Task: estimate the B2GP-PLYP-D3(BJ)//ωB97X-D3(BJ) result for dissociative ionization of gaseous SnHBr$_3$ into SnHBr$_2$ + Br⁺ + 2 e⁻ by electron impact (remark: not checked against measurements).
Answer: thermochemical onset at 0 K 14.81 eV

Task: estimate the LAK on r2SCAN geometries result for an O atom (bonded to 1 In and 2 Ga; 3.31 Å from the defect) at an O vacancy (charge 0; the missing O was bonded to 2 Ga and 1 Zn; nearest metals Ga at 2.3 Å, Zn at 2.7 Å, Ga at 3.1 Å, Ga at 3.2 Å and Zn at 3.5 Å) in InGaZnO$_4$ (amorphous) (remark: such values missed their lab check; a learned potential made the glass; includes a lasting rearrangement of the glass).
Answer: ¹⁷O quadrupolar coupling constant C_Q 4.68 MHz

Task: estimate the rev-vdW-DF2 result for gaseous Zr(C6H8B)(C7H7) (C6H8B has SMILES CB1C=C[CH-]C=C1, C7H7 has SMILES C1=CC=C[CH-]C=C1) (from the crystal with space group Pbca, 8 formula units per primitive cell).
Answer: dipole moment magnitude 2.31 D, mean bond length ⟨d(Zr–B)⟩ 2.653 angstrom and mean bond length ⟨d(Zr–C)⟩ 2.425 angstrom

Task: estimate the HSE result for the point defect Mo$_{\mathrm{C}}$ in cubic diamond (carbon).
Answer: r$_{min}$(Mo–C), charge state q = +2 1.80 angstrom, distance of the Mo atom from the lattice site, charge +2 0.55 angstrom, r$_{min}$(Mo–C), charge state q = +1 1.83 angstrom, distance of the Mo atom from the lattice site, charge +1 0.13 angstrom, r$_{min}$(Mo–C), charge state q = 0 1.84 angstrom and distance of the Mo atom from the lattice site, charge 0 0.04 angstrom

Task: estimate the detailed balance with unit sticking on RPBE//rev-vdW-DF2 result for MoO2(acac)2 adsorbed on Mo(110) (acac: acetylacetonate) (remark: the same calculation in rev-vdW-DF2 missed its lab check on binding energies; some starts fell apart, so it may be short-lived).
Answer: log10 of the desorption rate constant in s⁻¹ at 200 °C -8.0, log10 of the desorption rate constant in s⁻¹ at 300 °C -2.9 and log10 of the desorption rate constant in s⁻¹ at 400 °C 0.7

Task: estimate the HSE06 ΔSCF on r2SCAN+rVV10 geometries result for a surface O atom (bonded to 3 Hf, and to Hf of the adsorbate; 1.2 Å below the adsorbate-free surface's top heavy atom) beside the adsorbed product of the step O-H* + Hf(NEt2)4 → O-Hf(NEt2)3* + HNEt2 on hydroxylated monoclinic HfO$_2$ ($\bar{1}$11) facet with 2.3 terminal OH and 2.3 μ-OH groups per nm² (adsorbed at a surface density of 0.76 × 10¹⁴ per cm²) (remark: its lab check passed, but had no case like this; the product may have lower forms).
Answer: O 1s XPS peak position on a binding-energy scale zeroed at the adsorbate-free surface's vacuum level and calibrated with one measured line 535.09 eV and O 1s binding energy shift relative to the substrate peak -0.11 eV

Task: estimate the r2SCAN on r2SCAN+rVV10 geometries result for an O atom (in C5H8O2; bonded to C, and to Si of the surface; accepting an H bond from O) of reacted acetylacetone (enol) (inserted into a surface Si-Si bond) on Si(100)-(2×1) slab with one OH at the same end of every dimer in a row and one H at the opposite end (adsorbed at a surface density of 0.85 × 10¹⁴ per cm²) (remark: other products may be lower).
Answer: ground-state QTAIM charge of O -1.41 e, final-state Bader charge of O, including the core-hole charge -0.83 e and extra electrons in the adsorbate's Bader volumes with the core hole relative to the ground state (overestimate of charge transfer) 0.29

Task: estimate the r2SCAN + Boltzmann transport result for RhAl(110) substrate with the CsCl-type structure and a thin melt-quenched Al$_2$O$_3$ coating (overlayer of 50 atoms/nm², configurational average (n = 2), 100 Å² surface supercell) (remark: this method missed its lab check on pure metals; a learned potential made the layer; a wider cell would probably scatter more).
Answer: diffuse scattering fraction 1 - p (0 for specular scattering) 0.355, resistivity size-effect coefficient per surface, Δρ × t, thick-film limit, average over current directions 10.06 μΩ cm nm, resistivity increase due to surface scattering times film thickness, per surface, for thick films carrying current along [001] 11.96 μΩ cm nm and resistivity increase due to surface scattering times film thickness, per surface, for thick films carrying current along [1$\bar{1}$0] 8.19 μΩ cm nm

Q: What does RPBE//rev-vdW-DF2 give for the reaction SiFI3* → SiI3* + F* on Si-terminated CoSi2(111) (remark: not checked against measurements)?
A: The reaction energy with each species adsorbed separately is -0.51 eV.

Q: What does transition-state theory on PBE0-D3(BJ) give for the gas-phase reaction Si5H12 + H2O → Si(SiH3)3(OH) + SiH4 (remark: not checked against measurements; the barrier from the reactants' complex may be much higher)?
A: The log10 of the pseudo-first-order rate constant in s⁻¹ at 100 Pa of co-reactant and 200 °C is -15.5, the log10 of the pseudo-first-order rate constant in s⁻¹ at 100 Pa of co-reactant and 300 °C is -12.1 and the log10 of the pseudo-first-order rate constant in s⁻¹ at 100 Pa of co-reactant and 400 °C is -9.6.

Task: estimate the r²SCAN result for the threading edge (a-type) dislocation in aluminum nitride (AlN) [P6$_3$mc] (b = (1/3)⟨11-20⟩, u = [0001], gliding on (1$\bar{1}$00), lowest-energy core of those found, periodic array of dipoles, d$_{core}$–core = 16 Å) (remark: the same calculation in HSE06 missed its lab check).
Answer: topmost filled level over both cores, measured from the top of the bulk valence band, at a bulk gap of 4.91 eV 0.56 eV and lowest unoccupied state above the bulk valence band maximum, over both dislocation cores, for a bulk band gap of 4.91 eV 3.81 eV

Q: What does BEEF-vdW on rescaled rev-vdW-DF2 geometries give for Mo in place of one Nb atom 0.7 Å below the Si-terminated NbSi2(10-12) surface (remark: the same calculation in rev-vdW-DF2 missed its lab check on pure metals)?
A: The E$_{sub}$ (Mo replacing Nb, solid Mo and Nb as references) is 0.10 eV and the ΔE$_{seg}$ (this site minus the equivalent site at 4.1 Å depth) is -0.19 eV.

Q: What does transition-state theory on r2SCAN+rVV10 give for the reaction SiH2Cl* + H* → SiH2* + HCl(g) (elimination from an adsorbed fragment; the group's Cl leaves with the other site's H) at an atom of a step's edge and the lower terrace's nearest (C-SiH2Cl and Si-H) on stepped (0001) surface of 4H-SiC (bilayer step height), all other surface sites capped by H (lateral cell area of 2.62 nm²) (remark: not checked against measurements; the reference surface relaxed to a lower form)?
A: The log10 of k in 1/s for the activated step at a temperature of 1100 °C is 5.0, the log10 of k in 1/s for the activated step at a temperature of 1350 °C is 6.4 and the log10 of k in 1/s for the activated step at a temperature of 1600 °C is 7.4.

Q: What does LDA give for Sn-doped m-ZrO$_2$ (space group P21/c), 3.12 cat.% Sn, with uncompensated O vacancies at 3.12% of O sites (fully relaxed, single Zr$_{31}$SnO$_{62}$ SQS) (remark: not checked against measurements)?
A: The min(a$_{pc}$, b$_{pc}$, c$_{pc}$) is 5.086 angstrom, the second-longest pseudocubic lattice parameter is 5.160 angstrom and the longest cell edge in the pseudocubic setting is 5.266 angstrom.

Task: estimate the LC-ωPBE-D3(BJ)/SMD//B3LYP-D4 result for the cleavage of the Ge–Ge bond in the Ge cluster model Ge(GeH$_3$)$_2$F-GeH$_3$ by aqueous HF$_2$⁻ (with 3 extra explicit water molecules and 1 M etchant, via an associative route) (remark: this method missed its lab check; ωB97M-V's barriers for Ge and SiGe are far above those from measured etch rates).
Answer: Gibbs energy of activation at 25 °C taken as the largest increase from the reactants or any preceding minimum 145.9 kJ mol⁻¹ and log10 k (Eyring, per bond, k in s⁻¹, 25 °C, 1 M etchant) -12.8

Q: What does scalar-relativistic CCSD(T) give for a pair of neutral K and Ti atoms in vacuum (most stable electronic state found, E = 0 for the dissociated atoms) (remark: not checked against measurements; less sure, as one determinant describes the pair poorly)?
A: The interaction energy at a separation of 0.5 Å is 890.9 eV, the interaction energy at a separation of 2 Å is 2.454 eV, the interaction energy at a separation of 2.2 Å is 1.379 eV, the interaction energy at a separation of 2.4 Å is 0.776 eV, the interaction energy at a separation of 2.6 Å is 0.395 eV and the interaction energy at a separation of 2.8 Å is 0.158 eV.